Formula, Space group, Theory, Result
Sr-Ca-Mg compound Sr2CaMg2, "P2_1/m, #11", r²SCAN, ⟨q_Bader⟩(Sr) 1.02 e; ⟨q_Bader⟩(Ca) 1.06 e; ⟨q_Bader⟩(Mg) -1.55 e
nonacobalt octasulfide (Co9S8), "Fm-3m, #225", r²SCAN, bare Drude plasma energy 2.08 eV; lowest plasmon energy 4.56 eV; transparency window width above the plasmon energy 0.00 eV; fraction of incident sunlight absorbed by an opaque specimen 42 %; daylight transmittance of a 10 nm film 15 %; mean imaginary part of the interband dielectric function from 800 to 2500 nm 36
Pd-Pt-Cu-In compound PdPtCuIn, "F-43m, #216", r²SCAN, cell volume per atom 15.4 Å3/atom
Sr-Rh-Sn compound Sr2Rh3Sn4, "Fmmm, #69", r²SCAN, shortest Rh–Sn distance 2.65 angstrom; NN Sr–Sr separation 3.37 angstrom